DFT results

Formula  Space group  Case  Functional  Result
monoclinic Zr₂Sc₆O  No. 12  compare: mixture  PBEsol against the same mixture relaxed again  formation energy with respect to competing phases (PBEsol) 29 meV per atom
rhombohedral Ni₇BiS₁₆  No. 148  -  r2SCAN, harmonic  r2SCAN frequency of the lowest optical mode at Γ (negative values denote imaginary frequencies) 69 cm-1; r2SCAN maximum zone-center phonon frequency without the nonanalytic correction 467 cm-1; r2SCAN minimum phonon frequency ω_min over cell-doubling modes (< 0 if imaginary) 58 cm-1; wavenumber of the largest imaginary mode at the r²SCAN level (written as negative, 0 if absent) 0 cm-1; ω_max (r2SCAN) 467 cm-1; r2SCAN phonon frequency averaged over all modes 224 cm-1
SnTaSe2  P-6m2  -  r2SCAN+rVV10  V/N 23.3 Å^3/atom
tetragonal SnPd₈  No. 139  -  r²SCAN  bulk modulus 178 GPa
tetragonal SrHfO3  I4/mcm  -  r²SCAN  electronic part of the relative permittivity at the r²SCAN level 4.08
double perovskite OsBa₂LiO₆  -  -  r²SCAN  mass per unit volume 7.10 g cm⁻³; signed distance to the hull of all other phases (positive above) -71 meV per atom; cohesive energy (E_coh) 5.34 eV/atom; total DOS at the Fermi energy 0.37 per eV per atom
V2O2(OH)3  Cm  -  r2SCAN+U+rVV10  G 56 GPa; elastic modulus 142 GPa
V2AlN  P63/mmc  -  r²SCAN  mass per unit volume 5.08 g cm⁻³; cohesive energy (E_coh) 5.33 eV/atom; total DOS at the Fermi energy 0.50 per eV per atom